With AM05+U, we obtain for monoclinic GeO₅PbTi (C2/c, no. 15) (using the CaTiGeO₅ cell parameters) a computed minimum direct band gap of 2.120 eV. Calculations on trigonal K₅P₂Rb (P3m1, no. 156) with PET-OMat-S (machine-learned potential) yield a cell volume per atom of 37.2 Å³ per atom.